Calculated properties

According to ωB97X-D3(BJ), the transition state of the gas-phase reaction MoH2Cp2 + C6H5OH → MoH(OC6H5)Cp2 + H2 (singlet path; second reactant: a molecular model of a phenolic hydroxyl; surface modeled: an oxidised carbon mask, or a resist) has a r_H–H (bond being formed) of 0.80 Å and a MBO of the forming H–H bond of 0.76.

At the r2SCAN + harmonic transition-state theory level, a regular O atom near the interface of amorphous HfO2 on amorphous InGaZnO4 (2.8 Å into the amorphous InGaZnO4 from interface 2, total charge +1, reaction: O-H → H on another O, sought towards the channel's middle) (remark: one path at one site in one model; only H's modes are counted; no tunnelling; not checked against measurements) shows a KIE (k_H/k_D) of the forward reaction at 125 °C of 3.7 and a KIE (k_H/k_D) of the forward reaction at 400 °C of 2.4.